Simulation summary

amorphous indium zinc oxide with an atomic In:Zn ratio of 2:1, O atom (bonded to 3 In and 1 Zn; 2.84 Å from the defect) at interstitial H (charge -1; as H on metal; nearest metals Zn at 1.6 Å, Zn at 1.8 Å, Zn at 2.9 Å, In at 2.9 Å and In at 3.1 Å) by HSE06 on r2SCAN geometries (remark: such values missed their lab check; a learned potential made the glass; usually not the lowest form at this charge) => ¹⁷O NMR quadrupolar coupling parameter C_Q -3.26 MHz
non-crystalline In–Ga–Zn oxide with [In]:[Ga]:[Zn] = 3:1:1, O atom (bonded to 3 In at 2.10 to 2.16 Å), quenched, defect-free, sample ID 8 by r²SCAN (remark: such values missed their lab check; a learned potential made the glass) => ¹⁷O NMR quadrupolar coupling parameter C_Q 4.78 MHz, ηQ 0.68
non-crystalline In–Ga–Zn oxide with [In]:[Ga]:[Zn] = 2:1:2, O atom (bonded to 2 In and 1 Zn; 3.43 Å from the defect) at an O vacancy with one H 3.5 Å away (charge -1; as H on metal; the missing O was bonded to 2 In and 1 Zn; the metals nearest to the vacant site are In at 1.6 Å, Zn at 1.7 Å, Zn at 1.8 Å, In at 3.6 Å and Zn at 4.0 Å) by r²SCAN (remark: such values missed their lab check; a learned potential made the glass; metals trap two of the electrons, and in HSE06 such forms are almost never as stable as charge +1; the sign means little, as η is near 1) => ¹⁷O NMR quadrupolar coupling parameter C_Q -5.29 MHz, ηQ 0.95
amorphous In-Ga-Zn oxide (In:Ga:Zn = 1:4:1), O atom (bonded to 2 In and 1 Ga; 3.71 Å from the defect) at interstitial H (charge +1; as a hydroxyl; nearest metals Ga at 2.3 Å, Ga at 2.6 Å, In at 2.7 Å, Zn at 3.0 Å and Ga at 3.2 Å) by LAK on r2SCAN geometries (remark: such values missed their lab check; a learned potential made the glass) => ¹⁷O NMR quadrupolar coupling parameter C_Q 4.38 MHz
amorphous indium zinc oxide with an atomic In:Zn ratio of 1:5, O atom (bonded to 2 In and 2 Zn; 3.66 Å from the defect) at interstitial H (charge -1; as a hydroxyl; nearest metals Zn at 2.3 Å, Zn at 2.3 Å, Zn at 2.6 Å, In at 2.6 Å and In at 2.6 Å) by r²SCAN (remark: such values missed their lab check; a learned potential made the glass; metals trap two of the electrons, and in HSE06 such forms are almost never as stable as charge +1; the sign means little, as η is near 1) => ¹⁷O NMR quadrupolar coupling parameter C_Q -3.35 MHz, ηQ 0.94
non-crystalline In–Ga–Zn oxide with [In]:[Ga]:[Zn] = 3:2:1, O atom (bonded to 3 In; 3.19 Å from the defect) at interstitial H (charge +1; as a hydroxyl; nearest metals Ga at 2.5 Å, In at 2.6 Å, Ga at 2.6 Å, In at 2.7 Å and In at 2.8 Å) by HSE06 on r2SCAN geometries (remark: such values missed their lab check; a learned potential made the glass) => ¹⁷O NMR quadrupolar coupling parameter C_Q 5.22 MHz
In₂O₃ in the amorphous phase, O atom (bonded to 4 In; 3.18 Å from the defect) at an O vacancy holding one H (charge +1; as H on metal; the missing O was bonded to 4 In; nearest metals In at 2.2 Å, In at 2.3 Å, In at 2.3 Å, In at 2.6 Å and In at 3.9 Å) by HSE06 on r2SCAN geometries (remark: such values missed their lab check; a learned potential made the glass; the sign means little, as η is near 1) => ¹⁷O NMR quadrupolar coupling parameter C_Q -3.17 MHz
amorphous indium zinc oxide with an atomic In:Zn ratio of 1:3, O atom (bonded to 2 In and 2 Zn; to 3 In and 1 Zn without the defect; 3.83 Å from the defect) at an O vacancy holding one H (charge -1; as H on metal; the missing O was bonded to 2 In and 1 Zn; nearest metals Zn at 1.9 Å, In at 2.1 Å, In at 2.2 Å, Zn at 2.6 Å and Zn at 2.9 Å) by r²SCAN (remark: such values missed their lab check; a learned potential made the glass; it may ionize in a larger cell; metals trap two of the electrons, and in HSE06 such forms are almost never as stable as charge +1) => ¹⁷O NMR quadrupolar coupling parameter C_Q 0.94 MHz, ηQ 0.69
non-crystalline In–Ga–Zn oxide with [In]:[Ga]:[Zn] = 2:1:3, O atom (bonded to 2 Ga and 1 Zn at 1.82 to 2.00 Å), quenched, defect-free, sample ID 5 by r²SCAN (remark: such values missed their lab check; a learned potential made the glass) => ¹⁷O NMR quadrupolar coupling parameter C_Q 4.28 MHz, ηQ 0.30
amorphous indium gallium oxide with an atomic In:Ga ratio of 1:2, O atom (bonded to 1 In and 2 Ga; 2.75 Å from the defect) at an O vacancy holding two H (charge +2; as one H on metal and a hydroxyl; the missing O was bonded to 3 Ga; nearest metals Ga at 1.8 Å, Ga at 2.3 Å, Ga at 2.7 Å, Ga at 3.0 Å and Ga at 3.0 Å) by LAK on r2SCAN geometries (remark: such values missed their lab check; a learned potential made the glass) => ¹⁷O NMR quadrupolar coupling parameter C_Q 5.00 MHz
amorphous indium gallium oxide with an atomic In:Ga ratio of 2:1, O atom (bonded to 3 In and 1 Ga; 2.81 Å from the defect) at an O vacancy holding one H (charge +1; as H on metal; the missing O was bonded to 2 In and 1 Ga; nearest metals Ga at 1.9 Å, In at 2.3 Å, In at 2.6 Å, In at 3.2 Å and In at 3.4 Å) by LAK on r2SCAN geometries (remark: such values missed their lab check; a learned potential made the glass) => ¹⁷O NMR quadrupolar coupling parameter C_Q 1.56 MHz
amorphous indium zinc oxide with an atomic In:Zn ratio of 5:1, O atom (bonded to 4 In; 2.45 Å from the defect) at interstitial H (charge +1; as a hydroxyl; nearest metals In at 2.5 Å, In at 2.6 Å, In at 2.7 Å, In at 2.8 Å and In at 3.2 Å) by HSE06 on r2SCAN geometries (remark: such values missed their lab check; a learned potential made the glass; the sign means little, as η is near 1) => ¹⁷O NMR quadrupolar coupling parameter C_Q -1.79 MHz
amorphous Ga-Zn oxide (Ga:Zn = 1:1), O atom (of a hydroxyl; neighbours Zn at 1.94 Å (which has 4 O), Zn at 2.05 Å (6 O); H at 0.975 Å; 0.97 Å from the defect) at interstitial H (charge -1; as a hydroxyl; nearest metals Zn at 2.2 Å, Zn at 2.5 Å, Ga at 2.7 Å, Ga at 2.8 Å and Ga at 3.0 Å) by LAK on r2SCAN geometries (remark: such values missed their lab check; a learned potential made the glass; metals trap two of the electrons) => ¹⁷O NMR quadrupolar coupling parameter C_Q -5.14 MHz, ηQ 0.58
amorphous gallium zinc oxide with an atomic Ga:Zn ratio of 2:1, O atom (bonded to 3 Ga at 1.86 to 1.93 Å), quenched, defect-free, sample ID 4 by HSE06 on r2SCAN geometries (remark: such values missed their lab check; a learned potential made the glass) => ¹⁷O NMR quadrupolar coupling parameter C_Q 6.05 MHz
amorphous indium gallium oxide with an atomic In:Ga ratio of 1:1, O atom (bonded to 1 In and 2 Ga; 3.33 Å from the defect) at an O vacancy with one H 2.1 Å away (charge -1; as H on metal; the missing O was bonded to 3 Ga; the metals nearest to the vacant site are Ga at 1.7 Å, In at 1.7 Å, Ga at 2.7 Å, Ga at 3.3 Å and Ga at 3.4 Å) by r²SCAN (remark: such values missed their lab check; a learned potential made the glass; metals trap two of the electrons, and in HSE06 such forms are almost never as stable as charge +1; includes a lasting rearrangement of the glass) => ¹⁷O NMR quadrupolar coupling parameter C_Q 3.54 MHz, ηQ 0.67
amorphous gallium zinc oxide with an atomic Ga:Zn ratio of 1:2, O atom (bonded to 2 Ga and 1 Zn; 3.78 Å from the defect) at interstitial H (charge +1; as a hydroxyl; nearest metals Zn at 2.3 Å, Zn at 2.4 Å, Ga at 2.5 Å, Zn at 2.8 Å and Zn at 3.0 Å) by LAK on r2SCAN geometries (remark: such values missed their lab check; a learned potential made the glass) => ¹⁷O NMR quadrupolar coupling parameter C_Q 4.14 MHz
amorphous indium gallium oxide with an atomic In:Ga ratio of 3:1, O atom (bonded to 4 In; 2.76 Å from the defect) at an O vacancy (charge +2; the missing O was bonded to 2 In and 2 Ga; nearest metals Ga at 2.0 Å, Ga at 2.1 Å, In at 2.6 Å, In at 2.7 Å and In at 3.6 Å) by HSE06 on r2SCAN geometries (remark: such values missed their lab check; a learned potential made the glass) => ¹⁷O NMR quadrupolar coupling parameter C_Q 1.98 MHz
non-crystalline In–Ga–Zn oxide with [In]:[Ga]:[Zn] = 5:1:6, O atom (bonded to 1 In and 3 Zn; 3.14 Å from the defect) (the higher in coupling of 2 such) at an O vacancy (charge 0; the missing O was bonded to 1 In, 1 Ga and 2 Zn; nearest metals Ga at 1.4 Å, Zn at 1.6 Å, Zn at 1.7 Å, In at 2.7 Å and Zn at 3.3 Å) by r²SCAN (remark: such values missed their lab check; a learned potential made the glass; the sign means little, as η is near 1) => ¹⁷O NMR quadrupolar coupling parameter C_Q 1.31 MHz, ηQ 0.91
amorphous gallium zinc oxide with an atomic Ga:Zn ratio of 5:1, O atom (bonded to 2 Ga and 1 Zn; 3.36 Å from the defect) at an O vacancy holding two H (charge +2; as one H on metal and a hydroxyl; the missing O was bonded to 2 Ga and 1 Zn; nearest metals Ga at 1.8 Å, Ga at 2.1 Å, Zn at 2.5 Å, Ga at 2.9 Å and Ga at 3.1 Å) by r²SCAN (remark: such values missed their lab check; a learned potential made the glass) => ¹⁷O NMR quadrupolar coupling parameter C_Q 5.89 MHz, ηQ 0.21
non-crystalline In–Ga–Zn oxide with [In]:[Ga]:[Zn] = 1:3:2, O atom (bonded to 2 Ga and 1 Zn; 2.79 Å from the defect) at an O vacancy (charge +2; the missing O was bonded to 2 Ga and 1 Zn; nearest metals Ga at 1.9 Å, Zn at 2.6 Å, Ga at 2.6 Å, Ga at 3.3 Å and Zn at 3.4 Å) by LAK on r2SCAN geometries (remark: such values missed their lab check; a learned potential made the glass) => ¹⁷O NMR quadrupolar coupling parameter C_Q 4.82 MHz
non-crystalline In–Ga–Zn oxide with [In]:[Ga]:[Zn] = 2:1:1, O atom (bonded to 3 In and 1 Ga; 3.11 Å from the defect) at interstitial H (charge +1; as a hydroxyl; nearest metals In at 2.5 Å, In at 2.5 Å, Ga at 2.5 Å, Ga at 2.5 Å and In at 2.9 Å) by LAK on r2SCAN geometries (remark: such values missed their lab check; a learned potential made the glass) => ¹⁷O NMR quadrupolar coupling parameter C_Q -2.59 MHz
amorphous In-Ga-Zn oxide (In:Ga:Zn = 1:1:2), O atom (bonded to 3 In; 2.72 Å from the defect) at interstitial H (charge -1; as H on metal; nearest metals Zn at 1.7 Å, Zn at 1.8 Å, Zn at 2.8 Å, Zn at 3.0 Å and In at 3.0 Å) by HSE06 on r2SCAN geometries (remark: such values missed their lab check; a learned potential made the glass; usually not the lowest form at this charge) => ¹⁷O NMR quadrupolar coupling parameter C_Q 5.12 MHz
amorphous In-Ga-Zn oxide (In:Ga:Zn = 1:2:1), O atom (bonded to 3 Ga; to 3 Ga and 1 Zn without the defect; 3.62 Å from the defect) at an O vacancy holding one H (charge -1; as H on metal; the missing O was bonded to 2 Ga and 1 Zn; nearest metals Ga at 1.4 Å, Ga at 2.1 Å, Zn at 2.6 Å, Ga at 2.9 Å and Ga at 3.1 Å) by HSE06 on r2SCAN geometries (remark: such values missed their lab check; a learned potential made the glass; it may ionize in a larger cell; metals trap two of the electrons, and in HSE06 such forms are almost never as stable as charge +1) => ¹⁷O NMR quadrupolar coupling parameter C_Q 4.12 MHz
non-crystalline In–Ga–Zn oxide with [In]:[Ga]:[Zn] = 2:3:1, O atom (bonded to 2 In, 1 Ga and 1 Zn; to 1 In, 1 Ga and 1 Zn without the defect; 3.40 Å from the defect) at an O vacancy with one H 2.9 Å away (charge -1; as H on metal; the missing O was bonded to 2 In and 2 Ga; the metals nearest to the vacant site are Zn at 0.9 Å, In at 2.2 Å, In at 2.4 Å, Ga at 2.6 Å and Zn at 3.4 Å) by HSE06 on r2SCAN geometries (remark: such values missed their lab check; a learned potential made the glass; metals trap two of the electrons, and in HSE06 such forms are almost never as stable as charge +1) => ¹⁷O NMR quadrupolar coupling parameter C_Q 3.56 MHz